Computed values

compound	functional	remark	result
interface of Zn₀.₄₃₇₅Cd₀.₂₅Mg₀.₃₁₂₅S with ZnSSe (Se content 81.25%) (substrate: ZnSe(001))	HSE06 + spin-orbit coupling	-	conduction-band edge of the second layer above that of the first layer 0.0363 eV; valence-band edge of the first layer above that of the second layer -0.785 eV; calculated band gap of the first layer 3.15 eV; calculated band gap of the second layer 2.40 eV
interface of InAsSb (Sb content 18.75%) with indium arsenide (substrate: InAs(001))	HSE06 + spin-orbit coupling	-	conduction-band edge of the second layer above that of the first layer -0.0530 eV; valence-band edge of the first layer above that of the second layer 0.241 eV; calculated band gap of the first layer 0.112 eV; calculated band gap of the second layer 0.300 eV
interface of HgCdS (Hg content 18.75%) with CdMgS (Cd content 87.5%) (substrate: InP(001))	HSE06 + spin-orbit coupling	-	conduction-band edge of the second layer above that of the first layer 0.391 eV; valence-band edge of the first layer above that of the second layer 0.191 eV; calculated band gap of the first layer 1.73 eV; calculated band gap of the second layer 2.31 eV
interface of indium phosphide with InGaAs (In content 31.25%) (substrate: InP(001))	HSE06 + spin-orbit coupling	-	conduction-band edge of the second layer above that of the first layer -0.281 eV; valence-band edge of the first layer above that of the second layer -0.515 eV; calculated band gap of the first layer 1.38 eV; calculated band gap of the second layer 0.589 eV
interface of In₀.₁₈₇₅Al₀.₇₅Ga₀.₀₆₂₅As with AlGaAs (Al content 68.75%) (substrate: GaAs(001))	HSE06 + spin-orbit coupling	-	conduction-band edge of the second layer above that of the first layer 0.0777 eV; valence-band edge of the first layer above that of the second layer 0.0359 eV; calculated band gap of the first layer 1.84 eV; calculated band gap of the second layer 1.95 eV
interface of aluminum phosphide with aluminum arsenide (substrate: GaAs₀.₄P₀.₆(110))	HSE06 + spin-orbit coupling	-	conduction-band edge of the second layer above that of the first layer 0.0964 eV; valence-band edge of the first layer above that of the second layer -0.671 eV; calculated band gap of the first layer 2.19 eV; calculated band gap of the second layer 1.62 eV
β-In0.25Ga1.75O3/β-Ga2O3 on β-Al0.5In0.5GaO3(010)	a dielectric-dependent hybrid + spin-orbit coupling	-	conduction-band edge of the second layer above that of the first layer 0.166 eV; calculated band gap of the first layer 4.71 eV; calculated band gap of the second layer 4.80 eV
interface of SiGe (Ge content 18.75%) with SiGe (Ge content 62.5%) (substrate: Si(001))	HSE06 + spin-orbit coupling	-	conduction-band edge of the second layer above that of the first layer 0.171 eV; valence-band edge of the first layer above that of the second layer -0.459 eV; calculated band gap of the first layer 0.980 eV; calculated band gap of the second layer 0.693 eV
interface of SiGe (Ge content 84.375%) with GeSn (Sn content 6.25%) (substrate: Ge(001))	HSE06 + spin-orbit coupling	-	conduction-band edge of the second layer above that of the first layer -0.0708 eV; valence-band edge of the first layer above that of the second layer -0.227 eV; calculated band gap of the first layer 0.844 eV; calculated band gap of the second layer 0.546 eV
interface of InGaSb (In content 6.25%) with In₀.₁₈₇₅Al₀.₀₆₂₅Ga₀.₇₅Sb (substrate: GaSb(001))	HSE06 + spin-orbit coupling	-	conduction-band edge of the second layer above that of the first layer 0.0325 eV; valence-band edge of the first layer above that of the second layer -0.0175 eV; calculated band gap of the first layer 0.499 eV; calculated band gap of the second layer 0.514 eV
interface of In₀.₁₈₇₅Al₀.₃₇₅Ga₀.₄₃₇₅As with GaAsSb (Sb content 43.75%) (substrate: GaAs(001))	HSE06 + spin-orbit coupling	-	conduction-band edge of the second layer above that of the first layer -0.00660 eV; valence-band edge of the first layer above that of the second layer -0.728 eV; calculated band gap of the first layer 1.60 eV; calculated band gap of the second layer 0.866 eV
interface of InGaP (In content 81.25%) with Cd₀.₈₇₅Mg₀.₁₂₅S₀.₈₁₂₅Te₀.₁₈₇₅ (substrate: InP(110))	HSE06 + spin-orbit coupling	this method failed a lab check: barrier for electrons	conduction-band edge of the second layer above that of the first layer -0.0454 eV
interface of SiGe (Ge content 40.625%) with SiGe (Ge content 12.5%) (substrate: Ge(001))	HSE06 + spin-orbit coupling	-	conduction-band edge of the second layer above that of the first layer -0.244 eV; valence-band edge of the first layer above that of the second layer 0.124 eV; calculated band gap of the first layer 0.614 eV; calculated band gap of the second layer 0.494 eV
In0.3125Al0.125Ga0.5625N/Al0.3125Ga0.6875N on ZnO(10−10)	HSE06 + spin-orbit coupling	-	conduction-band edge of the second layer above that of the first layer 0.835 eV; calculated band gap of the first layer 2.35 eV; calculated band gap of the second layer 3.51 eV
interface of ZnCdTe (Zn content 12.5%) with Hg₀.₅₆₂₅Mg₀.₄₃₇₅S₀.₁₂₅Se₀.₁₂₅Te₀.₇₅ (substrate: Zn₀.₂₅Cd₀.₇₅Te(001))	HSE06 + spin-orbit coupling	-	conduction-band edge of the second layer above that of the first layer -0.522 eV; valence-band edge of the first layer above that of the second layer 0.0851 eV; calculated band gap of the first layer 1.30 eV; calculated band gap of the second layer 0.867 eV
Ge/Si0.71875Ge0.28125 on Ge(001)	HSE06 + spin-orbit coupling	-	conduction-band edge of the second layer above that of the first layer -0.546 eV; valence-band edge of the first layer above that of the second layer 0.386 eV; calculated band gap of the first layer 0.716 eV; calculated band gap of the second layer 0.556 eV
interface of InAlP (In content 50%) with In₀.₂₅Ga₀.₇₅As₀.₆₈₇₅P₀.₃₁₂₅ (substrate: GaAs(001))	HSE06 + spin-orbit coupling	-	conduction-band edge of the second layer above that of the first layer -0.200 eV; valence-band edge of the first layer above that of the second layer -0.692 eV; calculated band gap of the first layer 2.20 eV; calculated band gap of the second layer 1.31 eV
Al0.1875Ga0.8125N/In0.125Al0.125Ga0.75N on Al0.1875Ga0.8125N(10−10)	HSE06 + spin-orbit coupling	-	conduction-band edge of the second layer above that of the first layer -0.408 eV; calculated band gap of the first layer 3.62 eV; calculated band gap of the second layer 3.01 eV
interface of zinc oxide with CdZnO (Cd content 18.75%) (substrate: In₀.₃₁₂₅Ga₀.₆₈₇₅N(101̄0))	HSE06 + spin-orbit coupling	-	conduction-band edge of the second layer above that of the first layer -0.354 eV; calculated band gap of the first layer 2.35 eV; calculated band gap of the second layer 1.95 eV
AlAs0.75P0.25/In0.3125Al0.6875As0.625P0.375 on GaAs(001)	HSE06 + spin-orbit coupling	-	conduction-band edge of the second layer above that of the first layer 0.171 eV; valence-band edge of the first layer above that of the second layer -0.187 eV; calculated band gap of the first layer 1.94 eV; calculated band gap of the second layer 1.92 eV
interface of ZnCdTe (Zn content 18.75%) with Zn₀.₂₅Cd₀.₅₆₂₅Mg₀.₁₈₇₅Te (substrate: Zn₀.₁₂₅Cd₀.₈₇₅Te(001))	HSE06 + spin-orbit coupling	-	conduction-band edge of the second layer above that of the first layer 0.172 eV; valence-band edge of the first layer above that of the second layer 0.103 eV; calculated band gap of the first layer 1.33 eV; calculated band gap of the second layer 1.60 eV
In0.5625Al0.4375P/In0.0625Al0.9375As on In0.0625Al0.9375As(001)	HSE06 + spin-orbit coupling	-	conduction-band edge of the second layer above that of the first layer -0.0118 eV; valence-band edge of the first layer above that of the second layer -0.203 eV; calculated band gap of the first layer 2.19 eV; calculated band gap of the second layer 1.97 eV
GaSb/In0.625Al0.375As0.5625Sb0.4375 on GaSb(001)	HSE06 + spin-orbit coupling	-	conduction-band edge of the second layer above that of the first layer -0.249 eV; valence-band edge of the first layer above that of the second layer 0.425 eV; calculated band gap of the first layer 0.589 eV; calculated band gap of the second layer 0.764 eV
interface of indium antimonide with aluminum antimonide (substrate: InAs₀.₃₇₅Sb₀.₆₂₅(001))	HSE06 + spin-orbit coupling	-	conduction-band edge of the second layer above that of the first layer 0.607 eV; valence-band edge of the first layer above that of the second layer 0.429 eV; calculated band gap of the first layer 0.113 eV; calculated band gap of the second layer 1.15 eV